Computed values

Hg(NO3)(OH) (P21/c) by r²SCAN+rVV10 => field gradient Vzz (Hg) -45.6 ×10²¹ V/m², field gradient's asymmetry (Hg) 0.04, quadrupole coupling size (Hg) 427 MHz, highest NQR line (Hg) 213 MHz, field gradient's asymmetry (N) 0.29